DFT results

wurtzite GaN, Ga-site Zn paired with Ga-site Li, total spin moment of 2 μB in the -1 charge state and 1 μB in the -2 charge state
functional: HISS + one-dimensional multiphonon theory with HSE06 coupling
remark: the pair isn't bound at some charges; from an extrapolated curve; near or past the s-wave limit, so it only shows fast capture; such values missed their lab check badly, and real capture can be far faster
direct multiphonon hole capture cross-section at 300 K, charge state -2: 4.9e-14 cm²